Ca9Sb2(BO3)3As [P63/mcm] by r2SCAN => formation energy -2.61 eV per atom